First-principles data

Compound; Symmetry; Case; Method; Remark; Result
In3Ga2AlN6; R3; -; DFT (PBEsol); -; E_form -0.35 eV per atom
SrZn3; C2/m; Li substituting for Zn (site 3 of 3), 1 in 27; HSE06 hybrid DFT; -; D(E) averaged from about 0.4 eV below to about 0.4 eV above EF 0.427 states/eV per atom
Fe4Rh4Ni5; P-1; neutral Ni-on-Fe antisite, 26-atom cell; r2SCAN meta-GGA; -; "average outward breathing displacement of the defect's nearest neighbours -0.012 Å; maximum host-atom displacement 0.057 Å"
BaGeAs2O8; C2/m; Ge_As⁰, vs. pure elements, 36 atoms/cell; HSE06 hybrid DFT; doubtful: two programs disagree under PBEsol; E_f 1.47 eV